## triclinic K$_2$MgMo$_2$O$_8$·2H$_2$O in P$\bar{1}$
r2SCAN+rVV10 results
largest Brillouin figure n⁷p²/ρv: 231 10⁻⁹ m² s/kg
change of the mean refractive index with pressure: 13.88 10⁻³ per GPa
largest stress-optic coefficient: 5.71 per TPa
largest acousto-optic figure of merit for longitudinal sound: 10.14 10⁻¹⁵ s³/kg